Ag3Sb (space group Pmmn), relaxed using the r2SCAN functional, a the shortest axis and b the longest
functional: HSE06
ballistic conductance per area (across the (111) plane): 0.224 ×10¹⁵ S/m²

tetragonal (P42/nmc) Hf0.5Zr0.5O2 with Ca on 3.12% of the cation sites and compensating vacancies on 1.56% of the O sites, clamped to the polar phase's (111) plane at 0% biaxial strain, in its own lowest orientation, one quasi-random Zr16Hf15CaO63 cell
functional: r2SCAN
remark: not checked against measurements
shortest edge of the pseudocubic cell: 5.084 Å
middle edge of the pseudocubic cell: 5.084 Å
longest edge of the pseudocubic cell: 5.214 Å

gas-phase dissociative ionization e⁻ + AlCl2(OiPr) → AlCl(OiPr)⁺ (rearranged) + Cl + 2 e⁻
functional: r2SCAN-D4//ωB97X-D3(BJ)
remark: not checked against measurements
thermochemical threshold energy at 0 K: 12.06 eV

Hf(NEtMe)4 adsorbed on Ru(0001), with a quarter layer of O in hcp hollows (2×2), molecularly adsorbed at 0.57 per nm²
functional: vdW-DF2
shortest bond from adsorbate Hf to surface O: 2.17 Å